Calculated properties

Q: What does r²SCAN give for a 3C-SiC crystal (F-43m) with 1.8×10²¹ bismuth atoms per cubic centimeter incorporated on 3.7% of its silicon sites (periodic array of neutral dopants, at the undoped r2SCAN lattice, no spin-orbit coupling) (remark: not checked against measurements)?
A: The dopant scattering potential for electrons (rms matrix element times cell volume, between states 0.96 Å⁻¹ apart and 0.89 eV from the band edge) is 2 eV Å³.

Q: What does TASK on r2SCAN geometries give for heavily tin-doped silicon (Fd-3m, 3.12% of sites substituted, 1.5×10²¹ cm⁻³) (periodic array of neutral dopants, at the undoped r2SCAN lattice, no spin-orbit coupling) (remark: not checked against measurements)?
A: The dopant scattering potential for electrons (rms matrix element times cell volume, between states 1.15 Å⁻¹ apart and 0.13 eV from the band edge) is 19 eV Å³.

Q: What does LAK on r2SCAN geometries give for SnO2:Zr (P42/mnm, 3.12% of Sn sites, [Zr] = 8.6×10²⁰ cm⁻³) (periodic array of neutral dopants, at the undoped r2SCAN lattice, no spin-orbit coupling) (remark: not checked against measurements)?
A: The dopant scattering potential for electrons (rms matrix element times cell volume, between states 0.66 Å⁻¹ apart and 1.28 eV from the band edge) is 68 eV Å³.

Task: estimate the r²SCAN result for heavily doped SiGe (F-43m) with 0.926% substitution of Ge by Sb ([Sb] = 2.2×10²⁰ cm⁻³) (ordered alloy, periodic array of neutral dopants, at the undoped r2SCAN lattice, no spin-orbit coupling) (remark: not checked against measurements).
Answer: dopant scattering potential for electrons (rms matrix element times cell volume, between states 0.38 Å⁻¹ apart and 0.00 eV from the band edge) 27 eV Å³